Formula, Space group, Theory, Distance to the next valence band of its spin [eV]
OsCe₃I₃, P2₁/m, r2SCAN+rVV10, 0.00